* Mg2STe in P1: HSEsol calculated E_g 2.58 eV
* Cu3AgZn2Si2Te8 in C2: HSE calculated E_g 1.07 eV